## freestanding (111)-oriented monoclinic Hf0.5Zr0.5O2 (P21/c) thin film with a thickness of 8 cation layers, Hf/Zr alternating plane by plane, lateral cell relaxed, areas of the unrelaxed cut, unpassivated
r²SCAN+rVV10 results
remark: this method missed its lab check
change from the bulk in the spacing between cation layers 7 and 8 (counted from the face with the higher vacuum level): 0.5 %

## Pca2_1 ZrO2 (011) slab in vacuum (8 cation layers), polarization axis c, +3% applied biaxial strain, adsorbate-free, faces identified by their as-cleaved polarity
r²SCAN+rVV10 results
remark: this method missed its lab check; the film left that phase as it relaxed, and what it became depends on the search
change from the bulk in the spacing between cation layers 7 and 8 (counted from the polarization's positive face): -41.3 %